According to HSE06 on r²SCAN geometries, an O atom (bonded to 2 Ga and 1 Zn; 3.02 Å from the defect) at an O vacancy (charge 0; the missing O was bonded to 3 Ga; nearest metals Ga at 1.5 Å, Ga at 1.6 Å, Ga at 2.2 Å, Ga at 3.4 Å and Ga at 3.7 Å) in amorphous Ga-Zn oxide (Ga:Zn = 5:1) (remark: such values missed their lab check; a learned potential made the glass) has a C_Q(¹⁷O) of 4.61 MHz.